Calculated properties

## C₂₈H₃₂B₂N₈O₂S₄U (P1̄)
r2SCAN+rVV10 results
splitting of the top two valence bands: 0.08 eV